Simulation summary

crystal	space group	expt.	method	remark	result
Yb2Cr2C3	C2/m	-	r2SCAN meta-GGA	-	magnetization M 0.00 Bohr magnetons per atom
GaNiO6Te	P-31c, #163	-	r²SCAN+U	-	magnetization M 0.00 Bohr magnetons per atom
Sc2Zn	Cmcm	-	r2SCAN meta-GGA	-	small-sphere absorption in water over the 400–700 nm range 19 μm²/μm³; small-sphere absorption in water over the 700–1350 nm range 6.7 μm²/μm³
Al2PdPt9	P4/mmm, #123	-	r2SCAN meta-GGA	-	mean Bader basin volume V_Bader of Pd 13.7 Å^3; mean Bader basin volume V_Bader of Pt 17.2 Å^3; mean Bader basin volume V_Bader of Al 5.0 Å^3
CaAlIO6	P-31c	-	r²SCAN shifted to the HSE06 gap	-	long-wavelength refractive index 1.78; ε∞ 3.15; index of refraction n for 589 nm light 1.80; long-wavelength birefringence 0.049; birefringence Δn at 589 nm 0.053; Abbe number 50
CrO6PmW	P-31c, #163	-	HSE06 hybrid DFT	4f levels left out	calculated energy band gap 3.68 eV
Fe3Cr2Ti(PO4)6	P1	-	r²SCAN+U	-	elastic shear modulus 46.9 GPa; elastic modulus 126 GPa; Poisson's coefficient ν 0.35; ρ_calc 3.42 g/cc; modulus of hydrostatic compression 137 GPa; universal anisotropy index A^U 1.0
C22H26O4	P-1, #2	-	r²SCAN+rVV10	-	density of states effective mass for electrons 4.7 m₀; CB effective density of states at 300 K 2.6e+20 per cm³; energy separation to the next conduction band 0.02 eV; effective hole mass 8.8 m₀; mh* (DOS) 7.0 m₀; effective density of states in the valence band at 300 K 4.7e+20 per cm³
H4KMgNa	Cmcm, #63	-	r2SCAN meta-GGA	-	average volume per atom 13.9 A^3/atom
BaIr2GeB	I4mm	-	r2SCAN meta-GGA	-	11 component of the elastic stiffness tensor in Voigt notation 226 GPa; 12 component of the elastic stiffness tensor in Voigt notation 86.2 GPa; 13 component of the elastic stiffness tensor in Voigt notation 46.9 GPa; 33 component of the elastic stiffness tensor in Voigt notation 102 GPa; 44 component of the elastic stiffness tensor in Voigt notation 39.8 GPa; 66 component of the elastic stiffness tensor in Voigt notation 110 GPa
IrRhSr6	Amm2, #38	-	r²SCAN+rVV10	-	lightness in the CIE L*a*b* color space 76; CIELAB red-green coordinate a* 2; colour coordinate b* 2; chroma C* 3
La7P2Zn	Pmc2_1, #26	-	r²SCAN+rVV10	-	formation energy from the elements -0.77 eV/atom
Ti3Ni4As4	Pm	-	r2SCAN meta-GGA	-	46 component of the elastic stiffness tensor in Voigt notation 2.6 GPa
C2H6KN4O4P	Fdd2, #43	-	HSE06 hybrid DFT	-	calculated energy band gap 6.97 eV
Au10BaIn	Pmmm, #47	-	r2SCAN meta-GGA	-	magnitude of CQ(In) 307 MHz; highest In NQR frequency 49.9 MHz
CaMg2Rh2	P4/mbm, #127	-	r2SCAN meta-GGA	-	absorptive part of the interband relative permittivity at 0.5 eV 52; absorptive part of the interband relative permittivity at 0.75 eV 48; absorptive part of the interband relative permittivity at 1 eV 39; absorptive part of the interband relative permittivity at 1.25 eV 26; absorptive part of the interband relative permittivity at 1.5 eV 17; absorptive part of the interband relative permittivity at 2 eV 12
scotlandite (O3PbS)	-	-	r2SCAN meta-GGA	-	density of states effective mass for electrons 0.97 m₀; CB effective density of states at 300 K 2.4e+19 per cm³; energy separation to the next conduction band 0.05 eV; effective hole mass 1.9 m₀; mh* (DOS) 2.5 m₀; effective density of states in the valence band at 300 K 1e+20 per cm³
Sr2Pt3In4	P-62m	-	r2SCAN meta-GGA	-	elastic shear modulus 24.4 GPa; elastic modulus 66.4 GPa; Poisson's coefficient ν 0.36; ρ_calc 9.49 g/cc; modulus of hydrostatic compression 78.9 GPa; universal anisotropy index A^U 0.08
FrAlO2	Fd-3m	-	r²SCAN + SOC	-	SOC-induced valence-band spin splitting 0.00 meV; linear-in-k valence-band spin-splitting parameter 0.00 eV Å; CB spin splitting 0.00 meV; spin-splitting coefficient α for conduction electrons 0.00 eV Å
In5Rh4Ru	P4/mmm, #123	-	r2SCAN meta-GGA	-	ρλ figure of merit along the worst transport axis 26.6 ×10⁻¹⁶ Ω m²
CsS3SiTl	P-1, #2	-	r²SCAN+rVV10	-	conduction-band effective mass 13° off the ac-plane normal 0.69 m₀; electron effective mass along a direction 14° from [111] 1.5 m₀; electron effective mass along a direction 8° from [10−1] 2.3 m₀
CaMn3(CO3)4	R32	-	r²SCAN+U	-	electron effective mass m* 1.60 m₀
Mn2Pd8Ti	C2/m, #12	-	r2SCAN meta-GGA	-	normalized volume derivative of the magnetic moment, (V/M)(dM/dV) 0.36; modulus of hydrostatic compression 166 GPa
Au2MgZn	P4/mmm, #123	-	r2SCAN meta-GGA	-	5d-projected electron count per Au site in the occupied bands 9.8; occupied Au 5d band center relative to the Fermi level -5.08 eV; 3d-projected electron count per Zn site in the occupied bands 10; occupied Zn 3d band center relative to the Fermi level -7.87 eV
Fe2VGa	P4/mmm	-	r2SCAN meta-GGA	-	average volume per atom 12.2 A^3/atom
CoLaSb2	P4/nmm, #129	-	r2SCAN meta-GGA	-	absolute value of the spin moment μS at the Co site (SOC included) 1.46 μ_B
Au3Ba2In4Mg	P-4m2, #115	-	r2SCAN meta-GGA	-	average volume per atom 26.8 A^3/atom
GaIrSc2	P4/mmm, #123	-	r2SCAN meta-GGA	-	EFG Vzz (Sc) 0.16 ×10²¹ V/m²; EFG asymmetry parameter η at the Sc site 0.00; magnitude of CQ(Sc) 0.877 MHz; highest Sc NQR frequency 0.188 MHz; EFG Vzz (Ga) 1.42 ×10²¹ V/m²; EFG asymmetry parameter η at the Ga site 0.00
delta-S3Y2	-	band gap 2.58 eV (monoclinic)	r²SCAN + SOC	-	SOC-corrected r2SCAN band gap 1.87 eV
Ba6Pd2Ge	Fmmm	-	r²SCAN+rVV10	-	compression modulus 18 GPa
Ga3ScTi3	P6_3/m, #176	-	r2SCAN meta-GGA	-	absorptive part of the interband relative permittivity at 3 eV 15; absorptive part of the interband relative permittivity at 5 eV 8.6
AsGaS3Se	P1, #1	-	r²SCAN+rVV10	-	electron effective mass at 19° from c* 0.59 m₀; me* (12° from [100]) 0.76 m₀; electron effective mass me* (17° off the b-axis) 0.86 m₀